Computed values

## gas-phase ion-pair formation e⁻ + Si(SiMe3)Cl2 → Si(SiMe3)Cl⁺ + Cl⁻ + e⁻
B2GP-PLYP-D3(BJ)//ωB97X-D3(BJ) results
remark: not checked against measurements
thermochemical reaction threshold ΔE(0 K): 7.52 eV

## Ni_3 supported on hydroxylated α-Al₂O₃ (0001) with 15.3 bridging OH/nm², lowest-energy 2D structure, lying flat
r2SCAN+rVV10 results
remark: the flat form isn't level
minimum intra-cluster Ni-Ni bond length: 2.22 angstrom
d_min to surface O: 1.97 angstrom
net Bader charge of the cluster: 0.01 e
cluster net spin magnetic moment from Hirshfeld analysis: 4.0 μ_B
E_adh, frozen free-cluster reference (positive = bound): 2.40 eV

## Ba-doped, O-deficient tetragonal ZrO₂ (P42/nmc) with Ba on 3.12% of cation sites and compensating vacancies on 1.56% of O sites, zero stress, one Zr₃₁BaO₆₃ special quasirandom structure (SQS)
LDA results
remark: not checked against measurements
computed band gap Eg (counting any defect levels): 3.8 eV

## CHCC* → CCC* + H* on the Si-terminated NbSi₂(101̄2) surface
RPBE//rev-vdW-DF2 results
remark: not checked against measurements; the surface itself rearranges
ΔE_rxn (species adsorbed separately): 0.27 eV